Calculated properties

With r²SCAN+rVV10, we obtain for a surface W atom (bonded to H and 10 W; level with the adsorbate-free surface's top heavy atom; one of 2 alike) beside the adsorbed product of the step AlHMe2 → AlMe2* + H* on adsorbate-free W(110) (coverage = 0.88/nm2) (remark: the product may have lower forms) a W-H bond distance of 1.90 angstrom, a minimum bond distance r_min(W–W) of 2.68 angstrom and a largest bonded W–W distance of 3.18 angstrom.